Calculated properties

Calculations on PtIn2 in Fm-3m with r2SCAN meta-GGA yield a median-to-maximum ratio of the plasma frequencies along the three principal axes of 1, a solar absorptance of a flat surface of 24 %, a luminous transmittance in daylight (10 nm film) of 53 %, a plasmonic quality factor −ε$_{1}$/ε$_{2}$ at 633 nm of 2.20, a 633 nm reflectivity of 80 % and a 633 nm reflectivity contrast between light polarizations of 0 points.